Calculated properties

According to HSE06 ΔSCF on r2SCAN+rVV10 geometries, a surface O atom (bonded to Si, and to Sn of the adsorbate; 0.4 Å below the adsorbate-free surface's top heavy atom) beside the adsorbed product of the step Sn-O-H* + HfCl4 → Sn-O-HfCl3* + HCl (earlier: SnCl4 binds at O-H and loses Cl as HCl, then H2O replaces the grafted group's Cl with OH, releasing HCl (three times)) on hydroxylated α-cristobalite SiO2(101) (single silanols, 4.9 OH/nm²) (adsorption density 0.61 nm⁻²) (remark: its lab check passed, but had no case like this; the product may have lower forms) has an O 1s core ionization energy (relative to the vacuum level of the surface with no adsorbate, calibrated using one experimental peak) of 537.50 eV and a binding energy offset of the oxygen 1s photoemission peak from the substrate's own peak of -0.45 eV.

At the r2SCAN ΔSCF on r2SCAN+rVV10 geometries level, a surface O atom (bonded to H and 2 Al; donating an H bond to O; 2.5 Å below the adsorbate-free surface's top heavy atom) beside intact adsorbed WOCl4 on amorphous Al2O3 with 7.2 OH per nm² (coverage 0.90 per nm²) (remark: its lab check passed, but had no case like this; one small patch, and a learned potential made the glass; the surface is metastable, as it has a lower form; a bond of the surface opens) shows an O 1s core ionization energy (relative to the vacuum level of the surface with no adsorbate, calibrated using one experimental peak) of 537.77 eV, a binding energy offset of the oxygen 1s photoemission peak from the substrate's own peak of 1.74 eV, an O 1s XPS shift due to initial-state effects, measured from the substrate's own peak of 1.29 eV and a ΔBE_final(O 1s) vs. substrate peak of 0.45 eV.

According to HSE06 ΔSCF on r2SCAN+rVV10 geometries, a surface O atom (bonded to H and Hf, and to Al of the adsorbate; donating an H bond to O; 1.3 Å below the adsorbate-free surface's top heavy atom) beside intact adsorbed AlEt3 on amorphous HfO2 bearing 6.7 OH groups per square nanometer (adsorption density 0.84 nm⁻²) (remark: its lab check passed, but had no case like this; one small patch, and a learned potential made the glass) has an O 1s core ionization energy (relative to the vacuum level of the surface with no adsorbate, calibrated using one experimental peak) of 535.96 eV and a binding energy offset of the oxygen 1s photoemission peak from the substrate's own peak of 1.61 eV.

According to PBEsol ΔSCF on r2SCAN+rVV10 geometries, a surface O atom (bonded to 3 Ru, and to Al of the adsorbate; 0.1 Å above the adsorbate-free surface's top heavy atom) beside intact adsorbed AlMe2(OiPr) on Ru(0001)-(2×2) with 0.25 ML of O in hcp sites (adsorption density 0.99 nm⁻²) (remark: its lab check passed, but had no case like this) has an O 1s binding energy (referenced to the Fermi level, calibrated to one measured line) of 530.88 eV.